[LAK on r2SCAN geometries] amorphous In-Zn oxide (In:Zn = 1:1), H atom (neighbours Zn at 1.54 Å (which has 3 O), In at 1.92 Å (4 O); nearest O at 2.29 and 2.55 Å) at an O vacancy with one H 3.6 Å away (charge -1; as H on metal; the missing O was bonded to 1 In and 3 Zn; the metals nearest to the vacant site are In at 2.0 Å, Zn at 2.1 Å, In at 2.4 Å, In at 2.6 Å and Zn at 3.1 Å) (remark: such values missed their lab check, which had only other elements; a learned potential made the glass; it may ionize in a larger cell; metals trap two of the electrons, and in HSE06 such forms are almost never as stable as charge +1): NQCC C_Q for ²H = 0.074 MHz, asymmetry parameter of the nuclear quadrupole interaction = 0.47
[r2SCAN] amorphous oxide with a metal composition of In:Ga:Zn = 3:2:1, In atom (with a share of the trapped electrons; neighbours O at 2.15, 2.18 and 2.33 Å; nearest metal In at 3.02 Å; 4.11 Å from the defect) at an O vacancy holding one H (charge -1; as H on metal; the missing O was bonded to 1 In, 1 Ga and 2 Zn; nearest metals Ga at 1.8 Å, Zn at 2.1 Å, In at 2.4 Å, Zn at 2.7 Å and Ga at 3.2 Å) (remark: a learned potential made the glass; it may ionize in a larger cell; metals trap two of the electrons, and in HSE06 such forms are almost never as stable as charge +1): n_s(defect) − n_s(no defect) within the same atom's sphere = 0.30